tungsten on the zinc site with added hydrogen near the interface of a-Al2O3 on a-InGaZn4O7, 6.9 Å into the a-InGaZn4O7 from interface 1 | HSE (remark: one site in one model; one charge is only metastable; the glass itself may hold the carrier; a lower state of another sort isn't counted; not checked against measurements) | E(+4/+3) − EV, with EV of amorphous InGaZn4O7 2.68 eV
solid Pr(diglyme)(hfac)3, molecular crystal, space group P21/c, 4 formula units per primitive cell, an ordered model of a disordered crystal | rev-vdW-DF2 | density ρ 1.973 g/cm^3 | unique-axis lattice constant 15.430 Å
aqueous-phase ligand substitution step [TiO(OH)4]²⁻ + C6H5NO2 ⇄ [TiO(C6H4NO2)(OH)3]²⁻ + H2O, ligand, in any protonation state: picolinate | r2SCAN-D4/SMD//B3LYP-D4 with 12 explicit outer waters (remark: not checked against measurements, and ωB97M-V/SMD's mean absolute error on binding constants is 2.5 log units) | log K at 25 °C 5.0
N-covered Ru(10-10) at a coverage of 4.4 N atoms/nm², starting from the clean surface, reaction 1/2 N2(g) → N(surface), surface area of 0.92 nm² per cell | r2SCAN+rVV10 (remark: this method missed its lab check; r2SCAN+rVV10's magnetism here may be an artefact) | ΔEr averaged over coverage from 0 to this value -0.83 eV | incremental reaction energy, averaged from 2.2 per nm² up to this coverage -0.87 eV
zinc indium gallium oxide ZnInGaO4 (R3m, No. 160), Cr substitutional on Zn, modeled as ordered, net defect charge +2 e, 2S = 2, defects at 1 × 10²⁶ m⁻³, scattering by free carriers omitted | PBEsol (partly with r2SCAN force constants) + T-matrix and Boltzmann transport (remark: the same calculation in r2SCAN missed its lab check on dopants that give free carriers; leaves out scattering by the defect's spin or reorientation; the real, disordered material conducts heat much less well) | mean rate of pure mass-difference scattering of phonons by defects at 1.5 THz 0.025 ns⁻¹
amorphous Hf2Si2O5N2, one Ar atom, at one cell's bottleneck, centred 1.04 Å from the nearest atom of the undisturbed glass, closest contact Ar to O 2.51 Å | r2SCAN on r2SCAN+rVV10 geometries (remark: not checked against measurements; a learned potential made the glass; bonds of the glass change; what the saddle joins is unconfirmed; the top is approximate, as no saddle converged) | activation energy for permeation, from the gas phase to the top of the easiest path through the glass 4.84 eV | energy barrier for diffusion along the easiest path through the glass (highest point minus lowest-energy site) 4.91 eV
gaseous YCp, name: (cyclopentadienyl)yttrium | binary-encounter-Bethe (BEB) theory on G0W0 levels//ωB97X-D3(BJ) (remark: not checked against measurements; a ground state's spin is unsure) | total electron-impact ionization cross section at 50 eV 18.5 Å² | total electron-impact ionization cross section at 70 eV 18.5 Å² | total electron-impact ionization cross section at 100 eV 17.3 Å² | total electron-impact ionization cross section at 200 eV 13.1 Å² | total electron-impact ionization cross section at 500 eV 7.47 Å² | total electron-impact ionization cross section at 1000 eV 4.48 Å²
Ti3SiC2 (P63/mmc, No. 194), Fe substitutional on Si | r²SCAN (remark: not checked against measurements) | Fe impurity formation energy, referenced to bulk Fe and bulk Si 1.41 eV
tantalum aluminum carbide Ta2AlC (P63/mmc, No. 194), vacancy-mediated Au diffusion, substitutional on the Al site, paired with V_Al | PBEsol on r2SCAN geometries (remark: not checked against measurements; activation energies built on it missed their lab check) | migration barrier within the (001) plane 0.66 eV | maximum saddle-point energy of the dopant-moving jumps, with the lowest dopant–vacancy pair as zero 0.50 eV
one F atom interacting with a free-standing 1H-MoS2 monolayer containing one V_S on its top face, at the TS for diffusion through the layer | rev-vdW-DF2 on r2SCAN+rVV10 geometries (remark: bonds of the sheet break open) | total spin moment Ms 1 μB
non-crystalline Ga-Zn oxide of metal composition Ga:Zn = 5:1, O atom (bonded to 3 Ga; 3.83 Å from the defect) at an O vacancy holding one H (charge +1; as H on metal; the missing O was bonded to 3 Ga; nearest metals Ga at 1.6 Å, Ga at 1.9 Å, Ga at 3.0 Å, Ga at 3.2 Å and Ga at 3.6 Å) | r²SCAN (remark: such values missed their lab check; a learned potential made the glass; includes a lasting rearrangement of the glass) | ¹⁷O QCC (C_Q) 6.10 MHz | electric-field-gradient (EFG) asymmetry η 0.75
rhombohedral Sb2Te3 (R-3m), interstitial Ar, with the pure elements as reservoirs | HSE (remark: an unsure finite-size correction; a lower state may be missing; not checked against measurements) | formation energy with the Fermi level at midgap 2.27 eV | equilibrium charge state for a mid-gap Fermi level 0.00 e | defect formation energy ΔHD,q (q = 0, EF = EV) 2.27 eV